TiSiC2 [P63mc, #186]
functional: PBEsol
conduction-band effective mass: 0.36 m_0